amorphous In-Ga-Zn oxide (In:Ga:Zn = 1:4:1), O atom (bonded to 1 In and 2 Ga; 3.31 Å from the defect) at an O vacancy holding one H (charge +1; as H on metal; the missing O was bonded to 1 In, 1 Ga and 2 Zn; nearest metals Zn at 1.9 Å, Zn at 1.9 Å, In at 2.2 Å, Ga at 2.5 Å and Ga at 3.6 Å)
functional: LAK on r2SCAN geometries
remark: such values missed their lab check; a learned potential made the glass
oxygen-17 quadrupolar coupling C_Q: 4.59 MHz

amorphous ternary oxide containing gallium and zinc in a mole ratio of 1 to 5, O atom (bonded to 1 Ga and 3 Zn; 3.13 Å from the defect) at an O vacancy (charge +2; the missing O was bonded to 4 Zn; nearest metals Zn at 1.9 Å, Zn at 2.0 Å, Zn at 2.3 Å, Zn at 2.4 Å and Ga at 2.9 Å)
functional: r²SCAN
remark: such values missed their lab check; a learned potential made the glass
oxygen-17 quadrupolar coupling C_Q: -2.14 MHz
electric field gradient asymmetry parameter: 0.81

aqueous conversion of [Fe(NO3)(OH)(H2O)4] (octahedral, quintet, ligand bound by 1 O) to [Fe(NO3)(OH)(H2O)3] (octahedral, quintet, ligand bound by 2 O), balanced by liquid water; ligand, in any protonation state: nitrate
functional: LC-ωPBE-D3(BJ)/SMD//B3LYP-D4 with no outer waters
remark: not checked against measurements
change in standard Gibbs free energy at 25 °C: -14.5 kJ mol⁻¹

wurtzite GaN, gallium vacancy next to a beryllium substitutional on gallium (VGa–BeGa), charge -2, spin 1, about C1 symmetry, nucleus: Ga with 4 N at 1.92 to 1.96 Å, 5.23 Å from the atom with the most spin
functional: r2SCAN on HSE06 geometries
remark: the isotropic part lacks core polarization; in a test radical the isotropic part was over 25% off the all-electron value
A_iso(⁶⁹Ga): -50.3 MHz
dipolar hyperfine coupling T(⁶⁹Ga) (A∥ = A_iso + 2T): 0.53 MHz

W (space group No. 223), vacancy-assisted antimony migration, replacing tungsten, with a tungsten-site vacancy as its partner
functional: r²SCAN
remark: not checked against measurements
migration barrier in all three dimensions: 3.64 eV
highest transition-state energy among the impurity hops, referenced to the ground-state impurity–vacancy complex: 1.43 eV
solute–vacancy binding energy (positive = attractive): 1.12 eV

bare Ge(100), with buckled dimers (p(2×2)), Zr atom (bonded to 4 Cl, and to Ge of the surface) of intact adsorbed ZrCl4, coverage 0.78 per nm²
functional: r2SCAN ΔSCF on r2SCAN+rVV10 geometries
remark: not checked against measurements; less sure, as electrons probably drifted into a level that the hole pulls down; less sure for a transition metal in a compound
zirconium 3d5/2 core-electron binding energy shift (ΔCEBE) from Zr bonded to 4 Cl in gaseous ZrCl4: -3.13 eV
electronic relaxation part of the zirconium 3d5/2 XPS shift, referenced to Zr attached to 4 Cl in ZrCl4 vapour: -2.56 eV

initially bare Cu(111), then modified (added O: 6.1 per nm²), recoil ejection of CuO from the surface, kick along the outward normal to the group CuO as a whole with ligands that it shared with its neighbours, which has 9 Cu-Cu and 2 O-Cu bonds to the surface and whose Cu lies 1.13 Å below the highest atom, 0.66 nm² cell at 0 K, one trajectory after a recoil of 7.654 eV
functional: r2SCAN molecular dynamics
instantaneous restoring force experienced by the CuO moiety at time 13.5 fs: 3.07 eV/Å
instantaneous restoring force experienced by the CuO moiety at time 26.33 fs: 3.28 eV/Å
instantaneous restoring force experienced by the CuO moiety at time 42.09 fs: 3.36 eV/Å
instantaneous restoring force experienced by the CuO moiety at time 61.57 fs: -2.84 eV/Å
instantaneous restoring force experienced by the CuO moiety at time 80.65 fs: 2.17 eV/Å
instantaneous restoring force experienced by the CuO moiety at time 98.5 fs: 2.78 eV/Å

2H-MoS2 (P63/mmc) with 6.25% of the S atoms replaced by F (2.3×10²¹ cm⁻³), bulk layered crystal, periodic neutral dopants, undoped r2SCAN+rVV10 lattice, site symmetry m, no SOC
functional: LAK on r2SCAN+rVV10 geometries
remark: not checked against measurements; another form is close in energy, and other methods may prefer it
total magnetic moment per dopant: 1 μ_B
F magnetic moment: 0.05 μ_B
mag. moment on the atoms bonded to F: 0.98 μ_B

gaseous InHCl, name: chlorohydridoindium
functional: binary-encounter-Bethe (BEB) theory on G0W0 levels//ωB97X-D3(BJ)
remark: not checked against measurements
total electron-impact ionization cross section Q_ion(70 eV): 8.58 Å²
total electron-impact ionization cross section Q_ion(100 eV): 8.23 Å²
total electron-impact ionization cross section Q_ion(200 eV): 6.54 Å²
total electron-impact ionization cross section Q_ion(500 eV): 3.92 Å²
total electron-impact ionization cross section Q_ion(1000 eV): 2.41 Å²

bare In0.5Ga0.5As(110), recoil ejection of In from the surface, kick 50° from the outward normal at a random open azimuth to the In atom, which has 3 In-As bonds to the surface and lies 0.71 Å below the highest atom, 1.46 nm² cell at 0 K, one trajectory after a recoil of 9.646 eV
functional: r2SCAN molecular dynamics
remark: may be off, as the trajectory didn't conserve energy well
backward pull on the In atom 164.8 fs into the trajectory: 0.74 eV/Å
backward pull on the In atom 193.19 fs into the trajectory: 1.12 eV/Å
backward pull on the In atom 228.95 fs into the trajectory: 0.89 eV/Å
backward pull on the In atom 269.92 fs into the trajectory: 0.29 eV/Å

N on O's site near the interface of amorphous Al2O3 on amorphous In3GaZn2O8, 0.2 Å into the amorphous Al2O3 from interface 1, at a site bonded to 3 Al
functional: r²SCAN
remark: one site in one model; a metastable level in HSE06; the same calculation in HSE06 missed its lab check
trap energy E_T − E_V for the +1/0 transition, with respect to the a-In3GaZn2O8 valence band: 0.66 eV
trap energy E_T − E_V for the 0/-1 transition, with respect to the a-In3GaZn2O8 valence band: 0.63 eV

SiO2/GaN (polar faces), Ga atom (bonded to 2 O at 1.81 to 1.85 Å, 1 N at 2.20 Å and 1 Si at 2.48 Å; 1.3 Å from the defect's centre; 1.4 Å into the amorphous SiO2 from the interface at the N face (000-1) of GaN) at an O vacancy (charge 0; 1.7 Å into the amorphous SiO2 from the interface at the N face (000-1) of GaN) in a stack
functional: PBEsol ΔSCF on HSE06 geometries
remark: atoms' shifts narrowly missed their lab check; one small model of the interface
XPS binding-energy shift of Ga 2p from the same atom's defect-free value: -0.04 eV
initial-state term of ΔE_B(Ga 2p) relative to the same atom in the defect-free model: 0.41 eV
final-state contribution to the Ga 2p core-level shift relative to the same atom without the defect: -0.45 eV